First-principles data

Crystal & Symmetry & Case & Method & Remark & ²⁹Si Fermi contact term [MHz] & ²⁹Si anisotropic hyperfine parameter b (with A∥ = a + 2b) [MHz] \\
\hline
4H-silicon carbide & P6$_{3}$mc, hexagonal & Ti$_\text{Si}$-Be$_\text{Si}$ pair, 4H polytype, charge 0, spin 1, on the hexagonal site of Si and the quasi-cubic site of Si, about Cs symmetry, nucleus: Si with 4 C at 1.86 to 1.90 Å, 1.86 Å from the atom with the most spin, mean of 2 alike & DD-PBE0 on HSE06 geometries & the isotropic part lacks core polarization & 11.3 & 0.20 \\
diamond cubic silicon & - & Li$_\text{i}$-Zn$_\text{Si}$ pair, charge 0, spin 1/2, about C1 symmetry, nucleus: Si with 4 Si at 2.36 to 2.37 Å, 3.82 Å from the atom with the most spin & r²SCAN on HSE06 geometries & probably depends on the cell's size; the isotropic part lacks core polarization & -12.3 & -4.24 \\